PdTe<sub>2</sub> (palladium ditelluride) (P-3m1, trigonal) was studied in optB88-vdW, where its density of states within about 0.4 eV of the Fermi level equals 0.471 states/eV per atom. AlTa<sub>4</sub>Ge (I422, tetragonal) was studied in optB88-vdW, where its density of states within about 0.4 eV of the Fermi level equals 0.624 states/eV per atom. Within DFT-r2SCAN, the point defect Ag<sub>In</sub> in B1 indium phosphide (12.5% Ag-doped) is found to have a density of states within about 0.4 eV of the Fermi level of 0.438 states/eV per atom. InNbTaC (P-6m2, hexagonal) was studied in r²SCAN+D3(BJ)+SOC, where its density of states within about 0.4 eV of the Fermi level equals 0.395 states/eV per atom. The point defect Cu<sub>Ni</sub> (5-fold site) in Ni<sub>2</sub>Ti<sub>2</sub>HfSi<sub>3</sub> (Pm, monoclinic) (substituted fraction x = 1/8) was studied in DFT-r2SCAN, where its density of states within about 0.4 eV of the Fermi level equals 0.771 states/eV per atom. Ga<sub>2</sub>In<sub>2</sub>STe<sub>3</sub> (Cm, monoclinic) was studied in DFT-r2SCAN, where its density of states within about 0.4 eV of the Fermi level equals 0.366 states/eV per atom. Within DFT-HSE06, Al<sub>7</sub>Zn<sub>2</sub>Y<sub>3</sub> (C2/m, monoclinic) is found to have a density of states within about 0.4 eV of the Fermi level of 0.294 states/eV per atom. The point defect Pd<sub>Co</sub> in Al<sub>3</sub>Ag<sub>4</sub>Co (Pmm2, orthorhombic) (substituted fraction x = 1/4) was studied in WC, where its density of states within about 0.4 eV of the Fermi level equals 0.424 states/eV per atom. W substituting for Cr in Cr3Ge (Pm-3n) (1 in 24) was studied in DFT-r2SCAN, where its density of states within about 0.4 eV of the Fermi level equals 0.713 states/eV per atom. Within r²SCAN+rVV10, the point defect Zr<sub>Ti</sub> in MoSi2-type PdTi<sub>2</sub> (I4/mmm, tetragonal) (substituted fraction x = 1/18) is found to have a density of states within about 0.4 eV of the Fermi level of 0.687 states/eV per atom. Within mBEEF, Fe<sub>3</sub>Ti<sub>3</sub>As<sub>2</sub>P (P-6, hexagonal) is found to have a density of states within about 0.4 eV of the Fermi level of 0.639 states/eV per atom and an energy of mixing from TiFeP and TiFeAs in the P-62m structure of -1.446 meV/atom. Within SOGGA11, the point defect Hf<sub>Sb</sub><sup>0</sup> in ZrHfSbAs (P-3m1, trigonal) (32-atom supercell) is found to have a density of states within about 0.4 eV of the Fermi level of 0.509 states/eV per atom. When FeCoNi (Fm-3m) is measured, the Young's modulus is 162 GPa (polycrystal) and the Poisson's ratio is 0.35 (polycrystal). When FeCoNi (fcc, Fm-3m) is measured, the shear modulus is 62.1 GPa. Within DFT-PBEsol, FeCoNi (Pnma) is found to have a density of states within about 0.4 eV of the Fermi level of 1.311 states/eV per atom, a spin polarisation near the Fermi level of -24.83 %, a shear modulus (Hill average) of 82.14 GPa, a Young's modulus (Hill average) of 219.0 GPa, a largest spin moment on one atom of 2.479 μB and a Poisson's ratio (Hill average) of 0.333. The point defect N<sub>i</sub><sup>0</sup> in Al<sub>7</sub>Ag<sub>4</sub> (P1, triclinic) (33-atom supercell) was studied in DFT-HSE06, where its density of states within about 0.4 eV of the Fermi level equals 0.261 states/eV per atom. AlNi<sub>4</sub>V (C2/m, monoclinic) was studied in r²SCAN+rVV10, where its density of states within about 0.4 eV of the Fermi level equals 0.791 states/eV per atom. Within AM05, the point defect V<sub>Rh</sub><sup>0</sup> (4-fold site) in Rh<sub>2</sub>CaGe<sub>2</sub> (P4/nmm, tetragonal) (30-atom supercell) is found to have a density of states within about 0.4 eV of the Fermi level of 0.483 states/eV per atom. Within OFR2, Cr2 Mo1 N4 V1 (#187) is found to have a density of states within about 0.4 eV of the Fermi level of 0.509 states/eV per atom. Within DFT-PBEsol, V substituting for Hf in Al4Hf2NbC6 (R-3m) (1 in 8) is found to have a density of states within about 0.4 eV of the Fermi level of 0.198 states/eV per atom. Within DFT-HSE06, Co<sub>2</sub>TiP<sub>2</sub> (P-3m1, trigonal) is found to have a density of states within about 0.4 eV of the Fermi level of 0.401 states/eV per atom. Within DFT-HSE06, the point defect V<sub>Pt</sub><sup>0</sup> in PtBaSi<sub>3</sub> (I4mm, tetragonal) (25-atom supercell) is found to have a density of states within about 0.4 eV of the Fermi level of 0.262 states/eV per atom. ordered Sn<sub>0.25</sub>Si<sub>0.25</sub>Ge<sub>0.5</sub> (P3m1, trigonal) was studied in revTPSS, where its density of states within about 0.4 eV of the Fermi level equals 0.120 states/eV per atom. The point defect Li<sub>Mo</sub> in AlB2-type molybdenum diboride (substituted fraction x = 1/18) was studied in rMS-RPBEl, where its density of states within about 0.4 eV of the Fermi level equals 0.453 states/eV per atom. The point defect Cl<sub>F</sub> (site 1 of 2) in CaIrO3-type CoNaF<sub>3</sub> (substituted fraction x = 1/18) was studied in DFT-PBEsol, where its density of states within about 0.4 eV of the Fermi level equals 0.618 states/eV per atom, its spin polarisation near the Fermi level equals -98.16 %, its net spin moment of the cell equals 18 μB and its largest spin moment on one atom equals 2.634 μB. The point defect Al<sub>Ni</sub><sup>0</sup> (site 2 of 5) in ordered Ni<sub>7</sub>Ga<sub>0.5</sub>Al<sub>0.5</sub> (P4/mmm, tetragonal) (32-atom supercell) was studied in DFT-PBEsol, where its density of states within about 0.4 eV of the Fermi level equals 1.246 states/eV per atom, its spin polarisation near the Fermi level equals -34.17 % and its largest spin moment on one atom equals 0.474 μB.